{"formula": "PtPN", "sg": "P213", "xc": "HISS", "remark": "doubtful: it includes the strain energy of another functional's geometry", "mixing energy relative to PtN2 and PtP2 in the Pa-3 structure [meV/atom]": -124.2}
{"formula": "Pt4P3N5", "sg": "R3", "xc": "r2SCAN meta-GGA", "mixing energy relative to PtN2 and PtP2 in the Pa-3 structure [meV/atom]": -5.703}